Simulation summary

crystal; symmetry; system; theory; volume per atom [Å3/atom]
MgZnO2; R-3m; -1.6% uniaxial strain along [1-100]; rigid-ion Morse (force field); 9.2